Computed values

| compound | symmetry | system | theory | remark | result |
|---|---|---|---|---|---|
| bixbyite In2O3 | - | Ga_In-Mo_In pair, charge +1, spin 1, on the In site with 6 O at a mean 2.18 Å and the In site with 6 O at a mean 2.19 Å, about C1 symmetry, nucleus: O with 1 Mo at 2.00 Å, 1 Ga at 2.24 Å and 2 In at 2.24 to 2.27 Å, 2.0 Å from the atom with the most spin | r²SCAN on HSE06 geometries | in a test radical the isotropic part was over 25% off the all-electron value | isotropic ¹⁷O hyperfine constant A_iso -1.47 MHz; uniaxial hyperfine constant b of the oxygen-17 nucleus (A∥ = a + 2b) -3.02 MHz |
| In-Ga-Zn oxide (amorphous, 3:1:1 metal atomic ratio) | - | O atom (neighbours In at 2.04 Å (which has 4 O), In at 2.12 Å (5 O), In at 2.15 Å (5 O); 2.58 Å from the defect) at an O vacancy (charge +2; the missing O was bonded to 3 In; nearest metals In at 2.4 Å, In at 2.5 Å, In at 3.0 Å, Zn at 3.1 Å and In at 3.2 Å) | r²SCAN with a full core hole | such values missed their lab check; a learned potential made the glass | ΔE_onset (O K-edge XAS, relative to the same atom without the defect) 0.16 eV; O K-edge XAS centroid shift vs. the same atom in the defect-free structure -0.12 eV |
| rhombohedral BaTiO3 | R3m | Nb_Ba | DD-RSH-CAM | - | r_min(Nb–O), charge state q = +3 1.90 Å; Δr(Nb) from the lattice site, q = +3 1.07 Å; r_min(Nb–O), charge state q = +2 1.95 Å; Δr(Nb) from the lattice site, q = +2 1.01 Å; r_min(Nb–O), charge state q = +1 1.94 Å; Δr(Nb) from the lattice site, q = +1 1.12 Å |
| rs-Al0.75Sc0.25N with 8.33 cation% Ca and 8.33 cation% Ti | - | stress-free, one quasi-random Al28Sc12Ti4Ca4N48 cell | DFT (PBEsol) | not checked against measurements | cell length a 4.263 Å |
| α-quartz SiO2(0001) with 9.7 F per nm² and adsorbed NH2 | - | coverage 0.70 per nm², intact | RPBE-D3//r²SCAN+rVV10 | not checked against measurements | energy of adsorption, negative when adsorption is favorable -0.27 eV |
| amorphous In-Zn oxide (In:Zn = 1:5) | - | O atom (bonded to 1 In and 3 Zn; 3.28 Å from the defect) at interstitial H (charge +1; as a hydroxyl; nearest metals Zn at 2.3 Å, Zn at 2.3 Å, Zn at 2.6 Å, Zn at 2.6 Å and Zn at 2.7 Å) | LAK on r²SCAN geometries | such values missed their lab check; a learned potential made the glass | ¹⁷O C_Q -2.81 MHz |
| 4H-SiC | P63mc | C on Si's site next to F on C's site, 4H polytype, charge +2, spin 1/2, on the hexagonal site of Si and the quasi-cubic site of C, about Cs symmetry, nucleus: Si with 4 C at 1.87 to 1.92 Å, 2.69 Å from the atom with the most spin, mean of 2 alike | r²SCAN on HSE06 geometries | the isotropic part lacks core polarization | isotropic HFCC of ²⁹Si -76.6 MHz; anisotropic ²⁹Si hyperfine constant b (A∥ = a + 2b) -4.52 MHz |
| corundum (Al2O3) | - | La_Al-La_Al pair, in its lowest form at each charge | DD-r²SCAN | not checked against measurements | relaxation volume in charge state +1 with the Fermi level at the valence band maximum 35.3 Å3; relaxation volume in charge state +1 with the Fermi level at the conduction band minimum 43.4 Å3 |
| a bilayer of MoSSe (S-Mo-Se from the bottom) on MoSSe (Se-Mo-S from the bottom) sliding from AbA BcB to AbA CaC stacking | - | at +4% biaxial strain, sites lettered from the bottom, anions in capitals | r²SCAN+rVV10 | this method missed its lab check | shear DW width (FK model) 3.44 nm |
| Ga-Zn-O in the amorphous phase (Ga:Zn at. ratio 1:5) | - | O atom (neighbours Zn at 1.94 Å (which has 3 O), Zn at 1.96 Å (4 O), Zn at 2.01 Å (4 O), Zn at 2.03 Å (4 O); 2.75 Å from the defect) at an O vacancy holding one H (charge -1; as H on metal; the missing O was bonded to 5 Zn; nearest metals Zn at 2.0 Å, Zn at 2.0 Å, Zn at 2.2 Å, Zn at 2.4 Å and Zn at 2.5 Å) | LAK on r²SCAN geometries | such values missed their lab check; a learned potential made the glass; it may ionize in a larger cell; metals trap two of the electrons, and in HSE06 such forms are almost never as stable as charge +1 | ¹⁷O C_Q -3.07 MHz; asymmetry η_Q of the quadrupole coupling tensor 0.51 |
| interstitial Bi in amorphous Ni55W45 | - | relaxed from the largest voids, mean over sites | RPBE on r²SCAN geometries | the same calculation in r2SCAN missed its lab check; a learned potential made the glass; other atoms move most in some hops; single hops understate the barrier to diffusion | lowest barrier for a single hop 1.77 eV |
| reaction Ir(EtCp)(chd)* → Ir(chd)* + (EtCp)* on Ir(111) precovered with 7.4 O per nm² | - | 1.61 nm² cell, chd: 1,3-cyclohexadiene | harmonic transition-state theory on optB88-vdW//rev-vdW-DF2 | the same calculation in rev-vdW-DF2 missed its lab check on clean surfaces' barriers; includes a transfer of charge that depends on the cell, and is probably overstated; an adsorbed state may be short-lived; only an estimate, as no saddle converged; may be too fast, as any rise to the separated fragments isn't counted | log10(k_f/s⁻¹) at 200 °C 3.8; log10(k_f/s⁻¹) at 300 °C 5.1; log10(k_f/s⁻¹) at 400 °C 6.0 |
| AlN | - | Cr_Al, charge -2, spin 5/2, about C3v symmetry, nucleus: Al with 4 N at 1.82 to 1.91 Å, 3.16 Å from the atom with the most spin, mean of 3 alike | DD-PBE0 on HSE06 geometries | the isotropic part lacks core polarization | isotropic component of the aluminum-27 hyperfine interaction 3.12 MHz; b(²⁷Al) = (A_∥ − A_iso)/2 0.51 MHz |
| S adatom on bare InAs(110) | - | - | transition-state theory on rev-vdW-DF2 with r²SCAN+rVV10's prefactor | the same calculation in r2SCAN+rVV10 missed its lab check on barriers | single-path hopping rate in the second most favourable direction at 25 °C 0.023 s⁻¹; single-path hopping rate in the second most favourable direction at 100 °C 18 s⁻¹; single-path hopping rate in the second most favourable direction at 250 °C 37000 s⁻¹; single-path hopping rate in the second most favourable direction at 400 °C 2.5e+06 s⁻¹ |
| B at the Σ13 (431) symmetric tilt grain boundary about [-111] in bcc W | - | one solute atom per 1.02 nm² | DFT (PBEsol) | only its sign in r2SCAN was checked against measurements | solute-induced change in the work of separation per solute atom in the Rice-Wang model, lowest-energy site on either fracture surface (negative = embrittling) 0.62 eV |
| In-Ga-Zn oxide (amorphous, 1:1:2 metal atomic ratio) | - | In atom (bonded to 5 O; 3.03 Å from the defect) at an O vacancy (charge 0; the missing O was bonded to 1 In and 2 Zn; nearest metals Zn at 1.6 Å, Zn at 1.6 Å, In at 2.1 Å, Zn at 2.8 Å and In at 3.0 Å) | DFT (r2SCAN) | such values missed their lab check, which had only other elements; a learned potential made the glass | ¹¹⁵In nuclear quadrupole coupling constant (C_Q) 192 MHz; asymmetry η_Q of the quadrupole coupling tensor 0.61 |
| Ti in place of one Si atom in the top plane of the Si-terminated C49-TiSi2(021) surface | - | axes a < c < b | rev-vdW-DF2 | the real surface would probably be partly covered by its own adatoms; metastable, as the impurity lies lower away from the site | Ti height above the topmost atoms of the clean surface 0.28 Å; Ti displacement from the ideal lattice site 0.63 Å; Ti–Si NN distance 2.54 Å; d(Ti–nearest Ti) 2.68 Å; Bader charge of the titanium atom 0.70 e; max. host atom displacement 0.20 Å |
| protolysis VOCl3 + (CH3)2NNH2 → VO(CH3N(CH3)NH)Cl2 + HCl (gas phase) | - | - | r²SCAN-D4//ωB97X-D3(BJ) | the same calculation in ωB97M-V missed its lab check on activation energies | ΔH‡(298 K) relative to separated reactants on the singlet surface -20.7 kJ/mol |
| GaN | - | Sc_Ga-F_i pair, charge 0, spin 1/2, about Cs symmetry, nucleus: Ga with 4 N at 1.95 Å, 1.95 Å from the atom with the most spin, mean of 2 alike | PBEsol on HSE06 geometries | this charge is never the stable one; the isotropic part lacks core polarization | isotropic hf interaction constant a of ⁶⁹Ga -67.1 MHz; axial hyperfine coupling constant b of ⁶⁹Ga (with A∥ = a + 2b) -1.42 MHz |
| HfZrO4 | Pc | Sc_Hf-H_i pair, net spin 1 μB at charge -1 and 0 μB at charge -2 | DD-r²SCAN | one charge is never the lowest (negative U) | offset ΔQ of the potential energy curve minima for charge states -1 and -2 5.56 amu^½ Å; largest shift in atomic position between the relaxed -1 and -2 charge states 0.68 Å |
| an intermediate of the gas-phase oxygen transfer Ir(CH2CHCH2)(CO)3 + N2O → IrO(CH2CHCH2)(CO)3 + N2 | - | singlet, in which the incoming O or N is bound to a CO's carbon | r²SCAN-D4//ωB97X-D3(BJ) | not checked against measurements | enthalpy at 298 K with respect to the infinitely separated reactants -197.8 kJ/mol |
| clean wurtzite ZnO(10-10) | - | N atom (in C4H13N2Si; bonded to 2 C and Si) of the adsorbed product of the step SiH(NMe2)3 → SiH(NMe2)2* + NMe2*, coverage 0.75 per nm² | r²SCAN on r²SCAN+rVV10 geometries | the product may have lower forms | initial-state Bader charge of N (no core hole) -1.58 e; N Bader charge (core-hole state, incl. hole charge) -1.35 e; Bader electrons gained by the adsorbate upon core-hole creation (overestimates the charge transfer) 0.14 |
| Ti2CN | I41/amd | migration of the Cl interstitial, at rest Cl takes a site of C and pushes that atom out, in the fastest direction, along [001], under 1 bar each of HCl and H2, as if the solution stayed dilute and no compound formed | PBEsol + harmonic transition-state theory on rescaled r²SCAN geometries and vibrations | not checked against measurements; the lowest interstitial has a host atom off its site, which may take a high barrier to reach; in the undisturbed crystal it would dissolve less, bind to vacancies much more strongly and perhaps move faster; the small cell strains the interstitial, raising its energy; the small cell strains the saddle, raising its energy; a lower path may have been missed; reaching this path from the most stable site may cost more | log10 permeability in atoms/(m·s) at 100 °C -139.6; log10 permeability in atoms/(m·s) at 400 °C -69.9; log10 permeability in atoms/(m·s) at 800 °C -37.5 |
| polar orthorhombic ZrO2 (space group 29) with cation-site Zn at 3.12% and compensating O vacancies on 1.56% of the O sublattice | - | (111) film at 0% biaxial strain, one quasi-random Zr31ZnO63 cell, uniform polarization reversal with the polar and spacer layers swapping roles | DFT-LDA | not checked against measurements | energy barrier to polarisation reversal, ΔE_b 38.0 meV per formula unit; ΔE between final and initial polarization states, E_final − E_initial, with dopants kept on their original sites 20.9 meV per formula unit; c-axis spontaneous polarization, half the polarization change on switching 51.8 μC/cm² |
| reaction Ru(hfac)2(CO)2* → Ru(hfac)2(CO)* + CO* on Ru(0001) precovered with 0.6 hfac per nm² | - | 1.59 nm² cell, hfac: hexafluoroacetylacetonate | r²SCAN+rVV10//rev-vdW-DF2 | the same calculation in rev-vdW-DF2 missed its lab check on clean surfaces' barriers | E_TS(covered) − E_TS(clean), both relative to the gas phase -0.04 eV |
| In-Ga-Zn oxide (amorphous, 2:1:2 metal atomic ratio) | - | In atom (neighbours O at 2.04, 2.09, 2.09 and 2.10 Å; nearest metal Zn at 3.18 Å), defect-free, quenched sample 5 | HSE06 ΔSCF on r²SCAN geometries | not checked against measurements; a learned potential made the glass | XPS chemical shift ΔE_b of the In 3d level relative to its mean in the defect-free film 0.51 eV |
| In-Ga-Zn oxide (amorphous, 5:1:3 metal atomic ratio) | - | O atom (neighbours In at 2.08 Å (which has 4 O), In at 2.09 Å (5 O), In at 2.10 Å (6 O); 3.45 Å from the defect) at an O vacancy holding one H (charge 0; as H on metal; the missing O was bonded to 2 In and 2 Zn; nearest metals Zn at 2.0 Å, In at 2.1 Å, In at 2.1 Å, Zn at 3.2 Å and Zn at 3.5 Å) | LAK on r²SCAN geometries | a learned potential made the glass; it may ionize in a larger cell; this form is never the stable one in HSE06 | local s spin magnetization inside the PAW sphere 0.006 electrons; p component of the local spin magnetization in the PAW sphere 0.047 electrons |
| monoclinic HfO2 | P21/c | N on O's site next to Ta on Hf's site, on the O site with 4 Hf neighbours at a mean 2.20 Å, net spin 1 μB at charge -1 and 2 μB at charge -2 | HISS | the pair isn't bound at some charges | offset ΔQ of the potential energy curve minima for charge states -1 and -2 1.28 amu^½ Å; largest shift in atomic position between the relaxed -1 and -2 charge states 0.09 Å |
| Rh(111) (clean surface) | - | ordered monolayer of the alkyne C8H6 (R-C≡CH → RCC* + ½ H2, R = phenyl), 4.6 molecules per nm², 2 per cell | optB88-vdW on rev-vdW-DF2 geometries | not checked against measurements | average reaction energy per adsorbate (uncoated surface and gas as reference, negative = favourable) -2.19 eV |
| Si(CH3)(OH)2-OH + H2O reaction (aqueous, H3PO4-assisted, Si-O cleavage, low-k OSG cluster model) | - | 3 further explicit waters, etchant at 1 mol/L, an alternative to the lowest path found, direct path with no adduct | LC-ωPBE-D3(BJ)/SMD//B3LYP-D4 | this method missed its lab check | free energy of activation ΔG_act (25 °C, max. rise from reactants or any prior minimum) 86.1 kJ/mol |
| H_i near the Al2O3/Al0.25Ga0.75N(0001) interface | - | 4.8 Å into the amorphous Al2O3 from interface 1, the Ga face, (0001), of Al0.25Ga0.75N against Al2O3, bonded to 1 O at charge +1, bonded to 1 Al at charge -1 | HISS | one site in one model; shallow levels aren't counted | q(E_F = E_VBM), Al0.25Ga0.75N 1 e; q (E_F at Al0.25Ga0.75N CBM) -1 e |
| gaseous Mg(OAc)2 | - | name: bis(acetato)magnesium | binary-encounter-Bethe (BEB) theory on G0W0 levels//ωB97X-D3(BJ) | not checked against measurements | total ionization cross section at an incident electron energy of 12 eV 0.152 Å²; total ionization cross section at an incident electron energy of 15 eV 1.38 Å²; total ionization cross section at an incident electron energy of 20 eV 4.78 Å²; total ionization cross section at an incident electron energy of 30 eV 10.3 Å²; total ionization cross section at an incident electron energy of 50 eV 15.6 Å²; total ionization cross section at an incident electron energy of 70 eV 17.1 Å² |